DFT results

Sn_Hf–Cuᵢ in monoclinic HfO₂ (charge +2, spin 1/2, about C1 symmetry, nucleus: Cu with 4 O at 1.90 to 1.93 Å, 1 Sn at 2.53 Å and 1 Hf at 2.56 Å, part of the defect and with the most spin) was studied in PBEsol on HSE06 geometries (remark: not checked against measurements), where its ⁶³Cu quadrupole coupling constant CQ equals 8.84 MHz.